First-principles data

Q: What does optB86b-vdW give for a Zn-for-Ge substitution (ZnGe) (next to 4 Ge, 1 Nb, 5 Si and 4 Ti) in Ge5 Nb1 Si3 Ti3 (space group P2) (1 out of 15) (remark: doubtful: it includes the strain energy of another functional's geometry)?
A: The substitution energy E_sub is 0.54 eV.

Q: What does PBEsol give for a Pb-for-Sn substitution (PbSn) in Pd2 Sc2 Sn1 (space group P4/mbm) (1 out of 6)?
A: The substitution energy E_sub is 0.59 eV.

Q: What does HSE06 give for a Cd-for-Sn substitution (CdSn) in strontium orthostannate (space group P4₂/ncm) (1 out of 4) (remark: doubtful: it includes the strain energy of another functional's geometry)?
A: The substitution energy E_sub is 6.52 eV.

Task: estimate the r2SCAN+D3(BJ)-ATM result for As substituting for Se in Mg2CuGaSe4 (space group I-42m) (1 in 20) (remark: doubtful: it includes the strain energy of another functional's geometry).
Answer: substitution energy E_sub 2.11 eV

Task: estimate the MACE-MPA-0 (machine-learned potential) result for a H-for-N substitution (HN) in rocksalt zirconium nitride (1 out of 16).
Answer: substitution energy E_sub 2.37 eV

Task: estimate the PBEsol result for a Ti-for-Sn substitution (TiSn) in O8 Si1 Sn6 (space group I4̄m2) (1 out of 12).
Answer: substitution energy E_sub -0.78 eV

Q: What does PBEsol give for a Li-for-Cu substitution (LiCu) (next to 3 Cu and 3 Si) in Ca2 Cu4 Ge1 Si1 (space group P3̄m1) (1 out of 16)?
A: The substitution energy E_sub is 0.07 eV.

Task: estimate the PET-OMat-S (machine-learned potential) result for a Ga-for-Ta substitution (GaTa) in α-tantalum hemicarbide (space group P3̄m1) (1 out of 18).
Answer: substitution energy E_sub 2.64 eV

Q: What does PET-MAD-S 1.6 (machine-learned potential) give for an Al-for-In substitution (AlIn) in In3 Sc10 Te3 (space group P6̄2m) (1 out of 6)?
A: The substitution energy E_sub is 0.13 eV.

Q: What does SevenNet-l3i5 (machine-learned potential) give for an Al-for-Zn substitution (AlZn) in Hf1 Ir2 Zn1 (space group Fm3̄m) (1 out of 8)?
A: The substitution energy E_sub is -0.93 eV.

Task: estimate the PET-MAD-S 1.6 (machine-learned potential) result for a Ta-for-Hf substitution (TaHf) in Cu1 Hf1 Zr2 (space group P4/mmm) (1 out of 8).
Answer: substitution energy E_sub 0.25 eV

Task: estimate the r2SCAN+D3(BJ) result for a N-for-S substitution (NS) (site 2 of 3) in S3 Se1 Sn1 Ta1 (space group P3m1) (1 out of 12) (remark: doubtful).
Answer: substitution energy E_sub 2.41 eV